First-principles data

crystal & space group & method & E$_{f}$ [eV/atom] & experiment \\
\hline
Th$_{3}$Rh$_{7}$Be$_{2}$ & #65 & DFT (r2SCAN) & -0.85 & - \\
Pd2Au3In3 & P-62m & r²SCAN+rVV10 & -0.37 & - \\
Ba$_{2}$SiTe$_{2}$S$_{2}$ & #11 & r²SCAN+rVV10 & -1.53 & - \\
Ti5SiSb2 & I4/mcm & DFT (r2SCAN) & -0.70 & - \\
LiIn$_{5}$S$_{8}$ & #216 & r²SCAN+rVV10 & -0.89 & - \\
Cd$_{2}$BeO$_{3}$ & #36 & hybrid DFT (HSE06) & -1.58 & - \\
alpha-lithium oxide & - & DFT (r2SCAN) & -1.98 & formation enthalpy -143.1 kcal/mol (298.15 K) \\
Ti$_{2}$Be$_{3}$Zn & #194 & DFT (r2SCAN) & -0.25 & - \\
Zr$_{8}$Mo$_{15}$O$_{60}$(SO$_{4}$) & #8 & rev-vdW-DF2 & -2.44 & - \\
Ca$_{7}$Au$_{3}$ & #61 & DFT (r2SCAN) & -0.59 & - \\
MgZr(BO3)2 & R-3 & hybrid DFT (HSE06) & -2.92 & - \\
Ag2InAlSe4 & I-4 & HSEsol & -0.64 & - \\
AgMnBr4 (silver manganese bromide) & #14 & r²SCAN+rVV10 & -0.76 & - \\
VSi$_{31}$O$_{64}$ & #5 & DFT (r2SCAN) & -2.99 & - \\
Zr$_{3}$Mn$_{2}$Ni$_{4}$ & #2 & DFT (r2SCAN) & -0.34 & - \\
V11Ge8 & Pnma & DFT (r2SCAN) & -0.39 & - \\
ScTaB$_{4}$ & #71 & r²SCAN+rVV10 & -0.97 & - \\
Cs2Si2Se5 & C2/c & r²SCAN+rVV10 & -1.00 & - \\
LuNiGe2 & Immm & DFT (r2SCAN) & -0.66 & - \\
Au2PbSb & P-6m2 & DFT (r2SCAN) & -0.07 & - \\
V$_{2}$Te$_{2}$O$_{9}$ & #43 & DFT (r2SCAN) & -1.84 & - \\
Ta$_{2}$MoS$_{6}$ & #176 & r²SCAN+rVV10 & -1.12 & - \\
Ba3Tl2 & I4/mmm & rev-vdW-DF2 & -0.39 & - \\
TlZrF$_{5}$ & #14 & DFT (r2SCAN) & -3.51 & - \\
InSb$_{2}$Se & #123 & r²SCAN+rVV10 & -0.21 & - \\
La$_{3}$Co & #62 & DFT (r2SCAN) & -0.02 & - \\
BaCuTe$_{2}$ & #14 & r²SCANh & -1.08 & - \\
Bi4Se3S3 & Pmc21 & r²SCAN+rVV10 & -0.43 & - \\
YCoSi$_{2}$ & #63 & DFT (r2SCAN) & -0.75 & - \\
Ba$_{2}$BeN$_{2}$ & #12 & DFT (r2SCAN) & -0.84 & - \\
Y2Mo3O12 & Pba2 & DFT (r2SCAN) & -2.72 & - \\
Ca$_{2}$Pt$_{3}$Si$_{5}$ & #72 & DFT (r2SCAN) & -0.88 & - \\